Computed values

Compound, Case, Theory, Remark, Length of the new H-Si bond in the product [Å], Length of the new Si-Si bond in the product [Å]
otherwise clean Si(001)-2×1 under +3.0% in-plane strain, "reaction SiH2Cl* → SiHCl* + H* (decomposition of an adsorbed fragment; the group's H moves to a surface Si atom that is three or more bonds from its site, and its Si atom bonds to a surface Si atom that is two bonds from its site) at the two atoms of one dimer (Si-SiH2Cl and Si-Cl), 2.51 nm² surface cell", r2SCAN+rVV10, a bare dimer is flat rather than buckled in some state; on this stretched face a flat dimer may be lower, 1.49, 2.41
otherwise bare Si(001)-(2×1), "reaction SiH3* → SiH2* + H* (decomposition of an adsorbed fragment; the group's H moves to a surface Si atom that is three or more bonds from its site, and its Si atom bonds to a surface Si atom that is two bonds from its site) at the two atoms of one dimer (Ge-SiH3 and Ge-H), 2.36 nm² surface cell", r2SCAN+rVV10, a bare dimer is flat rather than buckled in some state, 1.49, 2.40
otherwise clean Si(001)-(2×1) with one P substituent in the nearest equivalent top site unbonded to the site, "reaction SiH2Cl* → SiHCl* + H* (decomposition of an adsorbed fragment; the group's H moves to a surface Si atom that is three or more bonds from its site, and its Si atom bonds to a surface Si atom that is two bonds from its site) at the two atoms of one dimer (Si-SiH2Cl and Si-Cl), 2.36 nm² surface cell", r2SCAN+rVV10, a bare dimer is flat rather than buckled in some state, 1.49, 2.42